Computed values

Formula; Space group; System; Theory; Result
HfC; Fm-3m; interstitial Cr; r2SCAN; "Bader charge on Cr 0.90 e; magnetic moment on the Cr atom 0 μB; relaxation volume 19.9 Å³; d_min(Cr-C) 1.89 Å; d_min(Cr-Hf) 2.39 Å"
molybdenum phosphide (MoP); P-6m2; chromium interstitial migration; r2SCAN; "Bader charge of Cr in the lowest-energy configuration 0.37 e; magnetic moment of the chromium atom in the minimum-energy configuration 0 μB; ground-state relaxation volume 15.8 Å³; d_min(Cr-P) in the lowest-energy configuration 2.13 Å; d_min(Cr-Mo) in the lowest-energy configuration 2.35 Å"